First-principles data

formula & symmetry & case & functional & remark & substitution energy E_sub [eV] \\
\hline
chalcopyrite AgInSe2 & I-42d, no. 122 & iridium atom occupying a silver lattice site (Ir_{Ag}), site fraction 1/8 & r2SCAN & - & 2.70 \\
Pd9Sn2Bi & P4/mmm, no. 123 & zinc atom occupying a tin lattice site (Zn_{Sn}), site fraction 1/4 & r2SCAN & - & 0.38 \\
wolframite InTaO4 & P2/c & Al substituting for In, 1 in 8 & r2SCAN+D3(BJ) & doubtful: it includes the strain energy of another functional's geometry & -2.81 \\
2H-WTe2 & P6_3/mmc, no. 194 & platinum atom occupying a tungsten lattice site (Pt_{W}), site fraction 1/8 & r2SCAN-L & doubtful: it includes the strain energy of another functional's geometry & 1.11 \\
V & Im-3m, no. 229 & tungsten at a substitutional site (W_{V}), site fraction 1/32 & r2SCAN & - & -0.18 \\
B2 RuAl & Pm-3m & Sc substituting for Ru, 1 in 16 & HSE06 & - & -0.01 \\
A15 V3Pd & - & gold atom occupying a palladium lattice site (Au_{Pd}), site fraction 1/8 & PBEsol & - & 0.31 \\
Ti & P6/mmm & Ni substituting for Ti (14-fold site), 1 in 36 & PBEsol & - & 0.31 \\
Hf2TaIr & P4/mmm & Ni substituting for Ir, 1 in 8 & HSE06 & - & 1.32 \\
Co3PdNi6 & P2_1/m, no. 11 & iron atom occupying a palladium lattice site (Fe_{Pd}), site fraction 1/4 & PBEsol & - & -0.34 \\
In5AlAs2Sb4 & P1, no. 1 & phosphorus atom occupying an antimony lattice site (P_{Sb}) (site 2 of 4), site fraction 1/12 & TM & doubtful: it includes the strain energy of another functional's geometry & -0.30 \\
Sc2ZrS3 & P6_3/mmc, no. 194 & titanium atom occupying a zirconium lattice site (Ti_{Zr}), site fraction 1/6 & r2SCAN & - & 0.79 \\